- gas-phase dissociation Pt(OH)(dmap) → Pt(dmap) + OH, dmap: 1-dimethylamino-2-propoxo: PBE0-D3(BJ)//ωB97X-D3(BJ) (remark: not checked against measurements) bond dissociation energy at 0 K 3.97 eV
- the gas-phase dissociation Nb(O)HEt2 → Nb(O)HEt + C2H5: ωB97M-V//ωB97X-D3(BJ) (remark: not checked against measurements) bond dissociation energy at 0 K 2.80 eV
- gas-phase dissociation MnCp(CO)2(PH3) → MnCp(CO)(PH3) + CO: PBE0-D3(BJ)//ωB97X-D3(BJ) (remark: not checked against measurements; the double hybrid and the other functionals disagree; a ground state's spin is unsure) bond dissociation energy at 0 K 1.94 eV
- gas-phase dissociation GeMe3(NCO) → GeMe2(NCO) + CH3: CCSD(T)//ωB97X-D3(BJ) (remark: not checked against measurements) bond dissociation energy at 0 K 3.49 eV
- the gas-phase dissociation Mo(CO)5(thf) → Mo(CO)4(thf) + CO, thf: tetrahydrofuran: PBE0-D3(BJ)//ωB97X-D3(BJ) (remark: not checked against measurements) bond dissociation energy at 0 K 1.55 eV
- gas-phase dissociation LaCl2(OtBu) → LaCl(OtBu) + Cl: CCSD(T)//ωB97X-D3(BJ) (remark: not checked against measurements) bond dissociation energy at 0 K 5.26 eV
- the gas-phase dissociation SiMe3(hfac) → SiMe2(hfac) + CH3, hfac: hexafluoroacetylacetonato: ωB97M-V//ωB97X-D3(BJ) (remark: not checked against measurements) bond dissociation energy at 0 K 1.53 eV
- Cr(CO)₅(OH₂)(g) dissociating to Cr(CO)₅(g) and H₂O(g): PBE0-D3(BJ)//ωB97X-D3(BJ) (remark: not checked against measurements) bond dissociation energy at 0 K 0.73 eV
- the gas-phase dissociation CoCp(C2Me2) → Co(C2Me2) + Cp, C2Me2: 2-butyne: B2GP-PLYP-D3(BJ)//ωB97X-D3(BJ) (remark: not checked against measurements; a ground state's spin is unsure; spin-contaminated) bond dissociation energy at 0 K 3.81 eV
- the gas-phase dissociation ZrCl4(NH3) → ZrCl3(NH3) + Cl: CCSD(T)//ωB97X-D3(BJ) (remark: not checked against measurements) bond dissociation energy at 0 K 4.79 eV
- gas-phase fragmentation MoCl₅(hmds) → MoCl₅ + hmds, hmds: bis(trimethylsilyl)amido: ωB97M-V//ωB97X-D3(BJ) (remark: not checked against measurements; the double hybrid and the other functionals disagree) bond dissociation energy at 0 K 1.33 eV
- gas-phase dissociation Mg(NH2)(NHtBu) → Mg(NH2) + NHtBu: PBE0-D3(BJ)//ωB97X-D3(BJ) (remark: not checked against measurements) bond dissociation energy at 0 K 3.12 eV
- Mn(SiH₃)(CO)₅(g) dissociating to Mn(CO)₅(g) and SiH₃(g): r2SCAN-D4//ωB97X-D3(BJ) (remark: not checked against measurements) bond dissociation energy at 0 K 2.48 eV
- the gas-phase dissociation ScCp2Br → ScCpBr + Cp: ωB97M-V//ωB97X-D3(BJ) (remark: not checked against measurements) bond dissociation energy at 0 K 4.09 eV
- TaCl₄(NH₂)(g) dissociating to TaCl₄(g) and NH₂(g): CCSD(T)//ωB97X-D3(BJ) (remark: not checked against measurements) bond dissociation energy at 0 K 3.67 eV
- the gas-phase dissociation Mg(OH)(Me-amd) → Mg(Me-amd) + OH, Me-amd: N,N'-dimethylacetamidinato: CCSD(T)//ωB97X-D3(BJ) (remark: not checked against measurements) bond dissociation energy at 0 K 4.98 eV